Calculations on the (310) BeRh surface in Pm-3m with DFT-r2SCAN yield a surface energy of 2.53 J/m2.